- Li4Co3Ti3O7(TeO6)(TeO3) (Cm): r2SCAN+U net spin moment 0.0 μB/atom
- CuCd2GaSe4 (I-4, #82): r2SCAN+rVV10 net spin moment 0.0 μB/atom